First-principles data

Task: estimate the HSE12+SOC result for AlB2-type B<sub>2</sub>Zr ([11-20], [1-100] shear strain component = +6.75%).
Answer: lowest optical phonon frequency at Γ (imaginary shown as negative) 444.6 cm-1